AuRh7 in Fm-3m, no. 225 was studied in HSE06 hybrid DFT (remark: without LO-TO splitting), where its highest phonon wavenumber at q = 0 (without LO–TO splitting) equals 242 1/cm.
In2ScPd3 in P4/mmm, no. 123 was studied in r2SCAN meta-GGA (remark: without LO-TO splitting), where its highest phonon wavenumber at q = 0 (without LO–TO splitting) equals 242 1/cm.
TiZnBi in I4/mmm, no. 139 was studied in PET-MAD-S 1.6 (machine-learned potential) (remark: without LO-TO splitting), where its highest phonon wavenumber at q = 0 (without LO–TO splitting) equals 253 1/cm.
Ag3GeS4 in Pmn21, no. 31 was studied in PET-MAD-S 1.6 (machine-learned potential) (remark: without LO-TO splitting), where its highest phonon wavenumber at q = 0 (without LO–TO splitting) equals 341 1/cm.
Within PET-OMat-S (machine-learned potential), Fe6PtGe in P4/mmm (remark: without LO-TO splitting) is found to have a highest phonon wavenumber at q = 0 (without LO–TO splitting) of 271 1/cm.
Ti3Pb in Pm-3m, no. 221 was studied in DFT (PBEsol) (remark: without LO-TO splitting), where its highest phonon wavenumber at q = 0 (without LO–TO splitting) equals 241 1/cm.
Within DFT-LDA, Fe2PtB2 in P4/mbm, no. 127 (remark: without LO-TO splitting) is found to have a highest phonon wavenumber at q = 0 (without LO–TO splitting) of 731 1/cm.
Within EAM (force field), Pd2PtNi9 in P4/mmm (remark: without LO-TO splitting) is found to have a highest phonon wavenumber at q = 0 (without LO–TO splitting) of 284 1/cm.
UCo2In in Fm-3m, no. 225 was studied in DFT (PBEsol) (remark: without LO-TO splitting), where its highest phonon wavenumber at q = 0 (without LO–TO splitting) equals 172 1/cm.
K2BaPtO4 in I-4m2, no. 119 was studied in SevenNet-0 (machine-learned potential) (remark: without LO-TO splitting), where its highest phonon wavenumber at q = 0 (without LO–TO splitting) equals 616 1/cm.
Nb3Ag in P4/nmm was studied in PET-OMat-S (machine-learned potential) (remark: without LO-TO splitting), where its highest phonon wavenumber at q = 0 (without LO–TO splitting) equals 217 1/cm.
Within SevenNet-0 (machine-learned potential), CaLuSeS in P4mm, no. 99 (remark: without LO-TO splitting) is found to have a highest phonon wavenumber at q = 0 (without LO–TO splitting) of 279 1/cm.
Within rVV10, C14H24Pb2 in C2/m, no. 12 (remark: without LO-TO splitting) is found to have a highest phonon wavenumber at q = 0 (without LO–TO splitting) of 3114 1/cm.
Within Stillinger-Weber (force field), Hg4SSeTe2 in I-4, no. 82 (remark: without LO-TO splitting) is found to have a highest phonon wavenumber at q = 0 (without LO–TO splitting) of 326 1/cm.
WNi in Pmma was studied in BLYP (remark: without LO-TO splitting), where its highest phonon wavenumber at q = 0 (without LO–TO splitting) equals 221 1/cm.
IrZn7 in Fm-3m, no. 225 was studied in SevenNet-l3i5 (machine-learned potential) (remark: without LO-TO splitting), where its highest phonon wavenumber at q = 0 (without LO–TO splitting) equals 185 1/cm.
Sc2PBi in P63/mmc, no. 194 was studied in HSE06 hybrid DFT (remark: without LO-TO splitting), where its highest phonon wavenumber at q = 0 (without LO–TO splitting) equals 298 1/cm.
MnRu5Al4 in P4/mmm, no. 123 was studied in MACE-MPA-0 (machine-learned potential) (remark: without LO-TO splitting), where its highest phonon wavenumber at q = 0 (without LO–TO splitting) equals 326 1/cm.
AlNbRu2Co2 in Imm2, no. 44 was studied in DFT (PBEsol) (remark: without LO-TO splitting), where its highest phonon wavenumber at q = 0 (without LO–TO splitting) equals 380 1/cm.
HgCd3STe3 in R3m, no. 160 was studied in Stillinger-Weber (force field) (remark: without LO-TO splitting), where its highest phonon wavenumber at q = 0 (without LO–TO splitting) equals 335 1/cm.
CaCoNiGe2 in P42/mmc, no. 131 was studied in MACE-MPA-0 (machine-learned potential) (remark: without LO-TO splitting), where its highest phonon wavenumber at q = 0 (without LO–TO splitting) equals 242 1/cm.
Within MACE-MPA-0 (machine-learned potential), B2 IrAl in Pm-3m, no. 221 (at a pressure of 4 GPa) (remark: without LO-TO splitting) is found to have a highest phonon wavenumber at q = 0 (without LO–TO splitting) of 270 1/cm.
Fe12NiPd3 in Pm-3m was studied in EAM (force field) (remark: without LO-TO splitting), where its highest phonon wavenumber at q = 0 (without LO–TO splitting) equals 303 1/cm.
Within MACE-MPA-0 (machine-learned potential), Hf2MoIn in P4/mmm, no. 123 (remark: without LO-TO splitting) is found to have a highest phonon wavenumber at q = 0 (without LO–TO splitting) of 164 1/cm.